When the (10-12) surface of Ca7Mg2Sb2Te6 (space group P-3m1) is calculated with r2SCAN+rVV10, the γ_surf is 0.65 J m⁻².